DFT results

compound & space group & case & theory & out-of-plane displacement of outer fluorine atoms (positive away from the slab centre) [Å] \\
\hline
Co(BF4)F & C2/c & (100) surface, ending in F over F and CoBF & r2SCAN+U & 0.01 \\